Computed values

formula & case & theory & remark & result \\
\hline
amorphous InGaZnO4 cooled from the melt at 270 K/ps & Ga atom (bonded to 4 O and 1 H; to 5 O without the defect; 1.72 Å from the defect) at an O vacancy holding one H (charge -1; as H on metal; the missing O was bonded to 1 In, 1 Ga and 1 Zn; nearest metals Zn at 1.5 Å, Ga at 2.0 Å, In at 2.8 Å, In at 3.2 Å and Ga at 3.3 Å) & r2SCAN meta-GGA & not checked against measurements; a learned potential made the glass; it may ionize in a larger cell; metals trap two of the electrons, and in HSE06 such forms are almost never as stable as charge +1; without the cell's charged background, about 0.2 eV higher per unit of positive charge; with the core hole its sign may differ & initial-state Ga 1s core-level binding energy shift relative to the Ga average in the defect-free film 0.23 eV; initial-state gallium 1s core-electron binding energy minus that of the same atom without the defect 0.40 eV \\
amorphous indium-gallium oxide (1:1 In:Ga) & Ga atom (bonded to 5 O; to 4 O without the defect; 3.61 Å from the defect) at interstitial H (charge -1; as H on metal; nearest metals In at 1.7 Å, In at 2.0 Å, Ga at 3.2 Å, Ga at 3.5 Å and In at 3.5 Å) & r2SCAN meta-GGA & not checked against measurements; a learned potential made the glass; usually not the lowest form at this charge; includes a lasting rearrangement of the glass; without the cell's charged background, about 0.2 eV higher per unit of positive charge; with the core hole its sign may differ & initial-state Ga 1s core-level binding energy shift relative to the Ga average in the defect-free film 0.14 eV; initial-state gallium 1s core-electron binding energy minus that of the same atom without the defect -0.32 eV \\
amorphous Ga-Zn oxide (Ga:Zn = 5:1) & Ga atom (bonded to 4 O; 3.55 Å from the defect) at an O vacancy holding one H (charge +1; as H on metal; the missing O was bonded to 3 Ga; nearest metals Ga at 2.0 Å, Ga at 2.4 Å, Ga at 2.5 Å, Ga at 3.1 Å and Zn at 3.5 Å) & r2SCAN meta-GGA & not checked against measurements; a learned potential made the glass; without the cell's charged background, about 0.2 eV higher per unit of positive charge; with the core hole its sign may differ & initial-state Ga 1s core-level binding energy shift relative to the Ga average in the defect-free film 0.04 eV; initial-state gallium 1s core-electron binding energy minus that of the same atom without the defect -0.10 eV \\
amorphous In-Ga-Zn oxide (In:Ga:Zn = 2:3:1) & Ga atom (bonded to 4 O; 3.66 Å from the defect) at interstitial H (charge +1; as a hydroxyl; nearest metals Ga at 2.4 Å, Zn at 2.8 Å, In at 2.8 Å, In at 3.4 Å and In at 3.5 Å) & r2SCAN meta-GGA & not checked against measurements; a learned potential made the glass; without the cell's charged background, about 0.2 eV higher per unit of positive charge; with the core hole its sign may differ & initial-state Ga 1s core-level binding energy shift relative to the Ga average in the defect-free film -0.19 eV; initial-state gallium 1s core-electron binding energy minus that of the same atom without the defect 0.09 eV \\
amorphous Ga-Zn oxide (Ga:Zn = 2:1) & Ga atom (bonded to 4 O; 3.78 Å from the defect) at an O vacancy holding two H (charge 0; as two H on metals; the missing O was bonded to 3 Ga; nearest metals Ga at 1.9 Å, Ga at 2.0 Å, Ga at 2.4 Å, Ga at 3.3 Å and Ga at 3.4 Å) & r2SCAN meta-GGA & not checked against measurements; a learned potential made the glass; with the core hole its sign may differ & initial-state Ga 1s core-level binding energy shift relative to the Ga average in the defect-free film -0.03 eV; initial-state gallium 1s core-electron binding energy minus that of the same atom without the defect -0.08 eV \\
amorphous indium gallium zinc oxide with an atomic ratio of In:Ga:Zn = 3:1:2 & Ga atom (bonded to 4 O; 3.25 Å from the defect) (the higher in shift of 2 such) at interstitial H (charge -1; as a hydroxyl; nearest metals Zn at 2.2 Å, In at 2.5 Å, In at 2.7 Å, Ga at 3.3 Å and Ga at 3.3 Å) & r2SCAN meta-GGA & not checked against measurements; a learned potential made the glass; the structure isn't a minimum in HSE06; it may ionize in a larger cell; metals trap two of the electrons, and in HSE06 such forms are almost never as stable as charge +1; includes a lasting rearrangement of the glass; without the cell's charged background, about 0.2 eV higher per unit of positive charge; with the core hole its sign may differ & initial-state Ga 1s core-level binding energy shift relative to the Ga average in the defect-free film 0.23 eV; initial-state gallium 1s core-electron binding energy minus that of the same atom without the defect 0.29 eV \\
amorphous form of Ga2O3 & Ga atom (bonded to 4 O; 2.48 Å from the defect) at interstitial H (charge -1; as a hydroxyl; nearest metals Ga at 2.5 Å, Ga at 2.5 Å, Ga at 2.8 Å, Ga at 3.0 Å and Ga at 3.0 Å) & r2SCAN meta-GGA & not checked against measurements; a learned potential made the glass; metals trap two of the electrons, and in HSE06 such forms are almost never as stable as charge +1; includes a lasting rearrangement of the glass; without the cell's charged background, about 0.2 eV higher per unit of positive charge; with the core hole its sign may differ & initial-state Ga 1s core-level binding energy shift relative to the Ga average in the defect-free film 0.38 eV; initial-state gallium 1s core-electron binding energy minus that of the same atom without the defect 0.04 eV \\
amorphous indium gallium zinc oxide with an atomic ratio of In:Ga:Zn = 10:1:1 & Ga atom (neighbours O at 1.89, 1.91, 1.95, 1.95 and 1.99 Å; nearest metal In at 2.98 Å), quenched structure 2, no defects & r2SCAN meta-GGA & not checked against measurements; a learned potential made the glass & initial-state Ga 1s core-level binding energy shift relative to the Ga average in the defect-free film 0.02 eV \\
amorphous indium gallium zinc oxide with an atomic ratio of In:Ga:Zn = 4:2:3 & Ga atom (bonded to 4 O; 3.02 Å from the defect) at an O vacancy (charge 0; the missing O was bonded to 3 In; nearest metals In at 1.6 Å, In at 2.0 Å, In at 2.2 Å, Ga at 3.0 Å and Zn at 3.2 Å) & r2SCAN meta-GGA & not checked against measurements; a learned potential made the glass; with the core hole its sign may differ & initial-state Ga 1s core-level binding energy shift relative to the Ga average in the defect-free film -0.39 eV; initial-state gallium 1s core-electron binding energy minus that of the same atom without the defect 0.14 eV \\
amorphous indium gallium zinc oxide with an atomic ratio of In:Ga:Zn = 1:2:1 & Ga atom (bonded to 5 O; 3.67 Å from the defect) at an O vacancy holding two H (charge 0; as two H on metals; the missing O was bonded to 3 In; nearest metals In at 2.1 Å, In at 2.1 Å, In at 2.1 Å, Ga at 3.2 Å and Zn at 3.7 Å) & r2SCAN meta-GGA & not checked against measurements; a learned potential made the glass; with the core hole its sign may differ & initial-state Ga 1s core-level binding energy shift relative to the Ga average in the defect-free film 0.26 eV; initial-state gallium 1s core-electron binding energy minus that of the same atom without the defect 0.02 eV \\
amorphous indium gallium zinc oxide with an atomic ratio of In:Ga:Zn = 2:1:1 & Ga atom (bonded to 4 O; 3.68 Å from the defect) at interstitial H (charge -1; as H on metal; nearest metals Ga at 1.6 Å, In at 2.1 Å, Ga at 2.9 Å, Ga at 3.3 Å and Ga at 3.7 Å) & r2SCAN meta-GGA & not checked against measurements; a learned potential made the glass; usually not the lowest form at this charge; includes a lasting rearrangement of the glass; without the cell's charged background, about 0.2 eV higher per unit of positive charge; with the core hole its sign may differ & initial-state Ga 1s core-level binding energy shift relative to the Ga average in the defect-free film 0.08 eV; initial-state gallium 1s core-electron binding energy minus that of the same atom without the defect 0.01 eV \\
amorphous indium gallium zinc oxide with an atomic ratio of In:Ga:Zn = 3:2:1 & Ga atom (bonded to 5 O; 2.35 Å from the defect) at interstitial H (charge -1; as a hydroxyl; nearest metals Ga at 2.3 Å, Zn at 2.5 Å, Ga at 2.6 Å, In at 2.8 Å and In at 2.8 Å) & r2SCAN meta-GGA & not checked against measurements; a learned potential made the glass; metals trap two of the electrons, and in HSE06 such forms are almost never as stable as charge +1; includes a lasting rearrangement of the glass; without the cell's charged background, about 0.2 eV higher per unit of positive charge; with the core hole its sign may differ & initial-state Ga 1s core-level binding energy shift relative to the Ga average in the defect-free film 0.37 eV; initial-state gallium 1s core-electron binding energy minus that of the same atom without the defect -0.08 eV \\
amorphous In-Ga-Zn oxide (In:Ga:Zn = 1:3:2) & Ga atom (bonded to 4 O; 3.60 Å from the defect) at an O vacancy holding two H (charge 0; as two H on metals; the missing O was bonded to 2 In and 1 Ga; nearest metals In at 1.8 Å, Ga at 1.8 Å, In at 2.3 Å, Ga at 3.1 Å and Ga at 3.2 Å) & r2SCAN meta-GGA & not checked against measurements; a learned potential made the glass; with the core hole its sign may differ & initial-state Ga 1s core-level binding energy shift relative to the Ga average in the defect-free film 0.05 eV; initial-state gallium 1s core-electron binding energy minus that of the same atom without the defect 0.13 eV \\
amorphous In-Ga-Zn oxide (In:Ga:Zn = 1:4:1) & Ga atom (bonded to 4 O; 2.60 Å from the defect) at interstitial H (charge +1; as a hydroxyl; nearest metals Ga at 2.4 Å, Ga at 2.5 Å, Ga at 2.6 Å, Ga at 2.6 Å and In at 2.7 Å) & r2SCAN meta-GGA & not checked against measurements; a learned potential made the glass; without the cell's charged background, about 0.2 eV higher per unit of positive charge; with the core hole its sign may differ & initial-state Ga 1s core-level binding energy shift relative to the Ga average in the defect-free film 0.34 eV; initial-state gallium 1s core-electron binding energy minus that of the same atom without the defect 0.18 eV \\
amorphous gallium-zinc oxide (1:1 Ga:Zn) & Ga atom (bonded to 4 O; 3.72 Å from the defect) at an O vacancy (charge +2; the missing O was bonded to 2 Ga and 2 Zn; nearest metals Ga at 1.8 Å, Ga at 2.4 Å, Zn at 2.5 Å, Zn at 2.8 Å and Zn at 2.8 Å) & r2SCAN meta-GGA & not checked against measurements; a learned potential made the glass; includes a lasting rearrangement of the glass; without the cell's charged background, about 0.2 eV higher per unit of positive charge; with the core hole its sign may differ & initial-state Ga 1s core-level binding energy shift relative to the Ga average in the defect-free film 0.35 eV; initial-state gallium 1s core-electron binding energy minus that of the same atom without the defect 0.45 eV \\
amorphous In-Ga-Zn oxide (In:Ga:Zn = 1:1:2) & Ga atom (bonded to 4 O; 3.74 Å from the defect) at interstitial H (charge -1; as H on metal; nearest metals Ga at 1.6 Å, Zn at 2.1 Å, Ga at 2.6 Å, Zn at 2.7 Å and Ga at 3.1 Å) & r2SCAN meta-GGA & not checked against measurements; a learned potential made the glass; usually not the lowest form at this charge; without the cell's charged background, about 0.2 eV higher per unit of positive charge; with the core hole its sign may differ & initial-state Ga 1s core-level binding energy shift relative to the Ga average in the defect-free film -0.10 eV; initial-state gallium 1s core-electron binding energy minus that of the same atom without the defect -0.04 eV \\